Computed values

At the PBEsol on r2SCAN+rVV10 geometries level, a slab model of the orthorhombic Pca21 Hf0.5Zr0.5O2 (100) surface (free-standing, 6 cation layers) (polar axis c, Hf and Zr in alternate planes, 1×2 cell, bare, doped with 2 Lu for Hf and 1 O vacancy per 51 Å² cell, dopants in the second cation layer at the face with the lower vacuum level before doping) (remark: the same calculation in r2SCAN+rVV10 missed its lab check; the doped film is only metastable; includes a rearrangement of a face with the dopants in the middle) shows a segregation energy of Lu from the film's middle, negative if favorable of -0.136 eV per Lu.